At the HSE06 level, SnP2Se6 [R3] (carriers: holes) (remark: or more) shows a HSE06 hole effective mass along the heaviest direction without SOC of 50 m_e.